Calculated properties

## P42/mnm phase of SnO₂ in which tungsten substitutes for 2.08% of the tin atoms (5.7×10²⁰ dopants per cm³), neutral dopants in a periodic supercell, undoped r2SCAN lattice parameters, without SOC
TASK on r2SCAN geometries results
remark: the same calculation in HSE06 missed its lab check; dopant states pin the Fermi level, so the carrier count is an estimate
E_F − E_VBM: 3.406 eV
shift of the absorption edge to higher energy: 0.863 eV
electron Drude effective mass: 0.353 m₀
unscreened plasma frequency: 1.33 eV